DFT results

(110) CaPb surface [P4/mmm], 15.1 Å film | DFT-r2SCAN | density of states within about 0.2 eV of the Fermi level 0.513 states/eV per atom
InGaZnO₄ [R3m], Fe incorporated on the Ga sublattice, 1 in 7 | r²SCAN+rVV10 | substitution energy 1.31 eV
ScTi2InC [P4/mmm], neutral C vacancy, 30-atom cell | DFT-r2SCAN | mean outward shift of the defect site's first shell of neighbours 0.009 Å | largest shift of a host atom 0.020 Å
Bi₅SbS₄Te₅ [Cm], Ge incorporated on the Bi sublattice (site 2 of 5), 10% Ge | optB86b-vdW | computed widest gap near the Fermi level 0.338 eV | computed gap between filled and empty levels 0.000 eV
(100) OsTe₂ surface [Pnnm], 15.8 Å film | DFT-r2SCAN | surface energy 1.67 J/m²
Hf₄NbN₄ [I4/m], neutral Hf vacancy, 36-atom cell, from the pure elements | SevenNet-l3i5 (machine-learned potential) | formation energy 2.67 eV
ordered Hf₀.₂Zr₀.₈Zn [P4/mmm], Ti incorporated on the Hf sublattice, 1 in 4 | DFT-r2SCAN | lattice constant a 3.305 Å | lattice constant c 16.56 Å | mean distance from the doped site to its 8 nearest neighbours 2.757 Å | change in volume per atom -0.645 %
LiBaBi [P6₃/mmc], neutral Li vacancy, 24-atom cell | DFT-PBEsol | mean outward shift of the defect site's first shell of neighbours 0.050 Å | largest shift of a host atom 0.095 Å
ZrNb₃V₈ [P3m1], Ta incorporated on the vanadium sublattice (site 2 of 4), 1 in 24 | DFT-HSE06 | density of states within about 0.4 eV of the Fermi level 0.882 states/eV per atom
(101) SrNi₂Ga₂ surface [I4/mmm], 11.5 Å film | DFT (LDA) | computed band gap 0.00 eV
(101̄0) Zr₃Ru₂NiGa₃ surface [P6̄2m], 12.3 Å film | DFT-HSE06 | computed band gap 0.00 eV
YGa₆AlN₈ [P4̄2m] | DFT-r2SCAN | lattice constant a 4.584 Å | lattice constant c 9.160 Å
Ga₆PSb₄As [C2] | DFT-HSE06 | energy of mixing from Ga6PAs5 and Ga6PSb5 in the C2 structure 8.733 meV/atom
Ta₅Pt [C2/m] | DFT-r2SCAN | lattice constant a 10.24 Å | lattice constant b 3.375 Å | lattice constant c 6.399 Å | density 17.43 g/cm³ | mean distance to the nearest neighbour 2.821 Å | β of the conventional cell 108.8 °
SrMg₉Y₂ [C2/m] | optB88-vdW | density of states within about 0.4 eV of the Fermi level 0.768 states/eV per atom
(100) MgNb₂Ir₂ surface [P4/mbm], 7.6 Å film | DFT-r2SCAN | density of states within about 0.2 eV of the Fermi level 0.990 states/eV per atom
LaAuIn₅ [P4/mmm], Al incorporated on the In sublattice (12-fold site), 1 in 20 | SevenNet-l3i5 (machine-learned potential) | substitution energy 0.25 eV
(001) MgYPd surface [Pnma], 17.1 Å film | BEEF-vdW | work function 3.27 eV
AuAl [Pnma], Tl incorporated on the Al sublattice, 12.5% Tl | DFT-PBEsol | density of states within about 0.4 eV of the Fermi level 0.233 states/eV per atom
(100) Hf₂TiNbN₄ surface [I4̄m2], 6.6 Å film | DFT-PBEsol | density of states within about 0.2 eV of the Fermi level 0.444 states/eV per atom
Li₂B₂S₅ [Cmcm], Sb incorporated on the S sublattice (site 1 of 3), 1 in 30 | DFT-PBEsol | net spin moment of the cell 1 μB | largest spin moment on one atom 0.174 μB
(100) ZnSeF surface [C2], 6.8 Å film | DFT-HSE06 | computed smallest direct gap 2.961 eV
Cu4ZnAl3 [Pmma], neutral Cu vacancy (site 1 of 2), 32-atom cell, from the pure elements | rMS-RPBEl (remark: doubtful: it includes the strain energy of another functional's geometry) | formation energy 0.54 eV
B8 AlP, Sn incorporated on the Al sublattice, 1 in 36 | DFT-r2SCAN | lattice constant a 3.602 Å | lattice constant c 5.749 Å | mean distance from the doped site to its 6 nearest neighbours 2.623 Å | change in volume per atom 1.012 %